| Compound | Space group | Method | Remark | Enthalpy of mixing ΔH_mix from the P1̄ end members SbI₃Cl₈ and SbI₃F₈ [meV/atom] |
|---|---|---|---|---|
| SbI3Cl3F5 | P1 | PBE+D3(BJ) | doubtful: the cell and its end members may not have kept one structure | 40.90 |
| SbI₃Cl₂F₆ | P1̄ | PBE+D3(BJ) | doubtful: the cell and its end members may not have kept one structure | 31.70 |